DFT results

Formula & Space group & Case & Functional & Remark & Formation energy E_f [eV] \\
\hline
Ge5SiN8 & I-4 & neutral N interstitial, 28-atom cell, from the pure elements & GGA-PBE & doubtful: it includes the strain energy of another functional's geometry & 4.05 \\
Bi1 S3 Sb1 & P-1, No. 2 & neutral interstitial Li, 30-atom supercell, referenced to the pure elements & r²SCAN & doubtful: it includes the strain energy of another functional's geometry & -0.95 \\
molybdic anhydride-II & P21/m, No. 11 & neutral vacancy on the Mo sublattice, 32-site supercell, μ_O at the O-rich limit & DFT-LDA & doubtful: it includes the strain energy of another functional's geometry & 2.01 \\
C1 Hf1 N2 Zr2 & P3m1, No. 156 & neutral vacancy on the Hf sublattice, 24-atom supercell, referenced to the pure elements & GGA-PBEsol & doubtful: it includes the strain energy of another functional's geometry & 5.93 \\
Al1 Cu1 Nb1 Ru1 & Pmmm, No. 47 & neutral vacancy on the Ru sublattice, 32-atom supercell, referenced to the pure elements & r²SCAN & - & 1.91 \\
ZrGa3 & C2/m & neutral B interstitial, 32-atom cell, Zr-rich & GGA-PBE & - & 2.18 \\
bismuth oxyselenide & I4/mmm, No. 139 & neutral vacancy on the Bi sublattice, 25-atom supercell, referenced to the pure elements & GGA-PBEsol & doubtful: it includes the strain energy of another functional's geometry & 4.47 \\
NaPt3B & P6/mmm & neutral B vacancy, 30-atom cell, from the pure elements & GGA-PBEsol & - & 1.93 \\
Ge1 Si1 & Pmma, No. 51 & neutral interstitial Li, 32-site supercell, μ_Ge at the Ge-rich limit & revPBE & doubtful: it includes the strain energy of another functional's geometry & 0.40 \\
Pb1 S2 Sn1 & Amm2, No. 38 & neutral vacancy on the Pb sublattice, 24-atom supercell, referenced to the pure elements & GGA-PBEsol & - & 1.95 \\
HfZrS2Te2 & Pm & neutral S vacancy (next to 2 Hf and 1 Zr), 24-atom cell, from the pure elements & PET-OMAD-S (machine-learned potential) & doubtful: it includes the strain energy of another functional's geometry & 3.48 \\
tetragonal PbTiO3 & P4mm & neutral H interstitial, 30-atom cell, from the pure elements & GGA-PBEsol & - & 1.23 \\